Simulation summary

Q: What does r²SCAN give for CaO2 in C2/c (at 300 K)?
A: The κL is 13 W/(m·K), the κ_lat without phonon-isotope scattering is 14 W/(m·K), the lattice thermal conductivity at a grain size of 100 nm is 10 W/(m·K), the lattice thermal diffusivity is 5.0 mm²/s, the CV is 2.68 MJ/(m³ K) and the Cv-weighted anharmonic phonon linewidth as % of frequency is 1.2.